We ran r²SCAN on interstitial O in Mo (space group Im-3m) (most stable site, O next to 6 Mo) (remark: rough, from a coarse k-mesh) and found that its Ω_rel is 8.1 Å3.